rev-vdW-DF2 gives CH3C(CH2)OH surface species on a RuAl(100) slab with aluminum termination a smallest bond length between C of the adsorbate and Al of the surface of 2.07 Å, a smallest bond length between O of the adsorbate and Al of the surface of 1.97 Å, a longest C–C bond in the adsorbed species of 1.54 Å and a C-O bond length of the adsorbed species of 1.55 Å.

rev-vdW-DF2 gives adsorbed C2H5 on the aluminum-terminated (001) surface of θ-phase CuAl2 precovered by 10.9 oxygen atoms per square nanometer (slab cell with a surface area of 1.46 nm²) (remark: the surface itself rearranges; an adsorbed state may be short-lived; the layer has a lower arrangement that the search missed; may include a further rebuilding of the surface) a smallest bond length between C of the adsorbate and Al of the surface of 1.98 Å, a max. C-H bond length (adsorbate) of 1.11 Å and a C–C bond length in the adsorbate of 1.53 Å.

rev-vdW-DF2 predicts that CH3CCCCH3 adsorbed on the Al/Ni-terminated NiAl(110) surface has a smallest bond length between C of the adsorbate and Al of the surface of 2.02 Å, a smallest bond length between C of the adsorbate and Ni of the surface of 2.04 Å and a longest C–C bond in the adsorbed species of 1.51 Å.